First-principles data

C2 Fe1 Y1 (P4/nmm, No. 129), on the lattice of LuFeC2 by r²SCAN → net magnetic moment μ 0.42 Bohr magnetons per atom
F2 Hg1 Mn1 (C2/m, No. 12), +3% biaxial strain in the (001) plane by MGGAC → net magnetic moment μ 0.00 Bohr magnetons per atom
Ta2MnCuPt12 (I4/mmm), -0.5% biaxial strain in the (001) plane by PBEsol → net magnetic moment μ 0.28 Bohr magnetons per atom
Cs1 F6 Ir1 (R-3m, No. 166), +1.5% uniaxial strain along [0001], other dimensions held by PBEsol+SOC → net magnetic moment μ 0.14 Bohr magnetons per atom
ε-Pu (Im-3m) by r²SCAN (remark: not the ground state) → net magnetic moment μ 6.12 Bohr magnetons per atom
Cr2 Ir1 O8 Sb1 (Cmmm, No. 65), +0.75% uniaxial strain along [001] by r²SCAN (remark: doubtful) → net magnetic moment μ 0.33 Bohr magnetons per atom
Gd1 Pd1 Sn1 (P-62m, No. 189) by HSE06 → net magnetic moment μ 2.40 Bohr magnetons per atom
Ni1 Zn1 (Pm-3m, No. 221), on the lattice of NiNb by r²SCAN → net magnetic moment μ 0.12 Bohr magnetons per atom
Cu1 Ni6 Ru1 (P4/mmm, No. 123) by r2SCAN+rVV10 → net magnetic moment μ 0.73 Bohr magnetons per atom
Co1 Fe3 Mn1 Pd1 (P3m1, No. 156), at 20 GPa by HSE06 → net magnetic moment μ 2.45 Bohr magnetons per atom
MoVS2Se2 (P-6m2) by PBEsol → net magnetic moment μ 0.11 Bohr magnetons per atom
TaPdNi2 (P4/mmm), on the lattice of TaFeNi2 by HSE06 → net magnetic moment μ 0.23 Bohr magnetons per atom
As1 Mn1 Pd5 (P4/mmm, No. 123), spins parallel by r²SCAN → net magnetic moment μ 0.65 Bohr magnetons per atom
Fe1 In1 Mn6 O2 (Fm-3m, No. 225) by PBEsol → net magnetic moment μ 2.03 Bohr magnetons per atom
post-perovskite Fe2O3 (Cmcm) by rMS-RPBEl → net magnetic moment μ 1.92 Bohr magnetons per atom; vs experiment: Fe2O3 (maghemite (γ)): saturation moment per atom 0.486 μB (0 K)
Cu1 Fe2 Ni2 Ru1 (C2, No. 5), spins parallel by r²SCAN → net magnetic moment μ 1.12 Bohr magnetons per atom
Co2 Ga2 Ir1 Mn2 Pd1 (P-4m2, No. 115), +2.4% biaxial strain in the (001) plane by BEEF-vdW → net magnetic moment μ 1.15 Bohr magnetons per atom
ZrMn2Zn3 (P4/mmm), -3% biaxial strain in the (001) plane, other dimensions held by r²SCAN → net magnetic moment μ 0.00 Bohr magnetons per atom
CuAu-I-type PtMn, +3% biaxial strain in the (100) plane, other dimensions held by HSE03 → net magnetic moment μ 0.00 Bohr magnetons per atom
YFeB (P4/nmm) by PBEsol+SOC → net magnetic moment μ 0.25 Bohr magnetons per atom
Mo1 O6 Ta1 Ti1 (P-31c, No. 163) by vdW-DF2 → net magnetic moment μ 0.33 Bohr magnetons per atom
Ni4 Pt1 (I4/m, No. 87) by PBEsol+SOC → net magnetic moment μ 0.55 Bohr magnetons per atom
Co1 Ni4 Pt5 (P4/mmm, No. 123) by BEEF-vdW → net magnetic moment μ 0.62 Bohr magnetons per atom
Co3 Fe1 Mn1 Pd3 (P4mm, No. 99) by optB88-vdW → net magnetic moment μ 1.49 Bohr magnetons per atom